First-principles data

compound & symmetry & functional & formation energy [eV atom⁻¹] \\
\hline
SnAu$_2$Ca$_3$ & P4/mmm & r2SCAN meta-GGA & -0.79 \\
Ga$_2$Au$_8$Mn & P-1 & r2SCAN meta-GGA & -0.14 \\
Bi$_2$Ag$_2$Ba & P4/nmm & r2SCAN+rVV10 & -0.47 \\
NpInRbCl$_6$ & P4$_2$nm & r2SCAN+rVV10 & -1.96 \\
Ga$_6$Au$_3$Y$_2$ & P-62m & r2SCAN meta-GGA & -0.58 \\
YScAg2 & Fm-3m & r2SCAN meta-GGA & -0.28 \\
SnBF$_4$ & P2$_1$/c & r2SCAN meta-GGA & -2.56 \\
Y5Sn3C & P63/mcm & r2SCAN meta-GGA & -0.82 \\
PtPd$_2$V$_2$ & Cmmm & r2SCAN meta-GGA & -0.37 \\
Mg$_3$H$_5$F & P2/m & r2SCAN meta-GGA & -0.85 \\
InAc$_3$Rb$_4$O$_8$ & R-3m & r2SCAN meta-GGA & -2.42 \\
AuMgCuO$_4$ & Imma & r2SCAN+U & -1.07 \\
Sn$_2$GaMg$_3$ & Cmmm & r2SCAN meta-GGA & -0.08 \\
MnAs$_2$ & C2/m & r2SCAN meta-GGA & -0.09 \\
Hf2CoNi & Fm-3m & r2SCAN meta-GGA & -0.37 \\
V$_2$LaSr$_3$O$_8$ & Amm2 & r2SCAN+U & -3.13 \\